1. Nb5B6 (Cmmm), (101) top surface, current in that plane and perpendicular to [10-1], single crystal with fully diffuse surfaces, with the a axis shorter than b: r²SCAN + a Boltzmann size-effect model (remark: not checked against measurements; its bulk resistivity comes from a calculation that missed its lab check) 295 K resistivity of a square nanowire, 5 nm × 5 nm cross-section 33.0 micro-ohm cm, 295 K resistivity of a square nanowire, 10 nm × 10 nm cross-section 22.6 micro-ohm cm, 295 K resistivity of a square nanowire, 20 nm × 20 nm cross-section 17.2 micro-ohm cm